First-principles data

hydroxylated (-111) surface of monoclinic ZrO2, with 4.5 bridging OH groups per nm², reaction C3H9OSi* + H2 → C3H10OSi + H* at a full inhibitor layer of (dimethylamino)trimethylsilane (bound by SiMe3(NMe2) + H* → SiC3H9* + C2H7N; 3.0 per nm²), 1.33 nm² cell by rev-vdW-DF2//r2SCAN+rVV10 (remark: r2SCAN+rVV10 missed its lab check on layers' densities and losses) → energy change of reaction from isolated reactants to adsorbed products 1.00 eV, overall reaction energy, separated reactants to separated products 1.94 eV, desorption energy E_des of the gas-phase product 0.94 eV
decomposition of adsorbed CH2CH(O)CHCH to adsorbed CH2CHO and adsorbed C2H2 on the Mo(110) surface by harmonic transition-state theory on optB88-vdW//rev-vdW-DF2 (remark: the same calculation in rev-vdW-DF2 missed its lab check on barriers; the barrier may be too low, as DFT didn't follow the whole path) → log10 of the forward rate coefficient in s⁻¹ at 200 °C 9.6, log10 of the forward rate coefficient in s⁻¹ at 300 °C 10.3, log10 of the forward rate coefficient in s⁻¹ at 400 °C 10.7, log10(k_rev/s⁻¹) at 300 °C, per site at unit coverages 0.4